DFT results

Task: estimate the r²SCAN result for Cs$_2$F$_8$Pb (C2/m).
Answer: energy separation ΔE to the next valence band 0.01 eV

Q: What does r²SCAN+rVV10 give for cubic antiperovskite BiNSr$_3$?
A: The energy separation ΔE to the next valence band is 0.00 eV.

Q: What does r²SCAN+rVV10 give for C5H12BrNO (P21/m)?
A: The energy separation ΔE to the next valence band is 0.00 eV.

Q: What does r²SCAN+rVV10 give for C20H16Cl2O4S2 (P-1)?
A: The energy separation ΔE to the next valence band is 0.09 eV.

Q: What does r²SCAN+rVV10 give for C$_{16}$H$_{20}$Cl$_2$N$_4$O$_4$ (C2)?
A: The energy separation ΔE to the next valence band is 0.01 eV.

Task: estimate the r²SCAN+rVV10 result for Br$_2$HY (R3m).
Answer: energy separation ΔE to the next valence band 0.94 eV

Q: What does r²SCAN give for O$_5$PdPm$_2$Ra (P4/mbm)?
A: The energy separation ΔE to the next valence band is 0.00 eV.

Task: estimate the r²SCAN+rVV10 result for Ac$_3$Cs$_4$LaS$_8$ (R$\bar{3}$m).
Answer: energy separation ΔE to the next valence band 0.00 eV

Task: estimate the r²SCAN result for KLiWO4·H2O (Pbca).
Answer: energy separation ΔE to the next valence band 0.00 eV

Q: What does r²SCAN give for Ca2InO3F (P4/nmm)?
A: The energy separation ΔE to the next valence band is 0.00 eV.

Q: What does r²SCAN give for Rb3Ca2H7 (I4/mmm)?
A: The energy separation ΔE to the next valence band is 0.00 eV.

Q: What does r²SCAN give for CaS$_7$Y$_4$ (Cm)?
A: The energy separation ΔE to the next valence band is 0.28 eV.

Q: What does r²SCAN give for NaO$_4$RbZn$_3$ (Cm)?
A: The energy separation ΔE to the next valence band is 0.03 eV.

Q: What does r²SCAN+rVV10 give for Rb$_2$S$_4$TiZn (Fddd)?
A: The energy separation ΔE to the next valence band is 0.00 eV.

Q: What does r²SCAN give for O$_{25}$Ta$_4$Y$_{10}$ (Pm)?
A: The energy separation ΔE to the next valence band is 0.00 eV.

Q: What does r²SCAN+rVV10 give for CsCl-type BrTl (Pm$\bar{3}$m)?
A: The energy separation ΔE to the next valence band is 0.87 eV.

Q: What does r²SCAN+rVV10 give for Br$_6$Fr$_2$LiSb (Fm$\bar{3}$m)?
A: The energy separation ΔE to the next valence band is 0.67 eV.

Q: What does r²SCAN+rVV10 give for HfRb$_2$S$_3$ (Cmcm)?
A: The energy separation ΔE to the next valence band is 0.10 eV.

Task: estimate the r²SCAN+rVV10 result for C$_9$H$_{19}$B$_{10}$N (P$\bar{1}$).
Answer: energy separation ΔE to the next valence band 0.01 eV

Q: What does r²SCAN give for FO$_3$RbU (P2$_1$/m)?
A: The energy separation ΔE to the next valence band is 0.13 eV.

Task: estimate the r²SCAN result for IrS$_2$ (Pnma).
Answer: energy separation ΔE to the next valence band 0.00 eV

Q: What does r²SCAN give for GeNa$_2$S$_4$Sr (R3c)?
A: The energy separation ΔE to the next valence band is 0.00 eV.

Q: What does r²SCAN give for PdF4 (Fdd2)?
A: The energy separation ΔE to the next valence band is 0.09 eV.

Q: What does r²SCAN+rVV10 give for H$_2$KNaS$_2$ (C2/m)?
A: The energy separation ΔE to the next valence band is 0.07 eV.